LAK predicts that Nb3Ta3PtAl (space group R3) (+2.25% biaxial strain in the (0001) plane) has a density of states within about 0.2 eV of the Fermi level of 1.081 states/eV per atom.

DFT (PBEsol) gives CsRbAgAuCl6 (space group F-43m) a density of states within about 0.2 eV of the Fermi level of 0.215 states/eV per atom.

DFT (PBEsol) predicts that PtIr$_3$Cu$_6$ (space group P$\bar{6}$m2) has a density of states within about 0.2 eV of the Fermi level of 0.941 states/eV per atom.

PBE+D3(BJ) predicts that NbWO4 (space group P-6m2) has a density of states within about 0.2 eV of the Fermi level of 0.436 states/eV per atom.

WC predicts that NiAuB (space group Pmn2$_1$) (fixed PdNiB cell) has a density of states within about 0.2 eV of the Fermi level of 0.220 states/eV per atom.

vdW-DF-cx gives NaCl-type LaS a density of states within about 0.2 eV of the Fermi level of 0.548 states/eV per atom and a mean Fermi velocity of 7.327 10⁵ m/s.

DFT (PBEsol) predicts that gamma-CuTi (ε_[001] = -3%, uniaxial) has a density of states within about 0.2 eV of the Fermi level of 0.595 states/eV per atom and a mean Fermi velocity of 3.624 10⁵ m/s.

DFT (PBEsol) predicts that Al2CuB6 (space group C2/m) has a density of states within about 0.2 eV of the Fermi level of 0.184 states/eV per atom.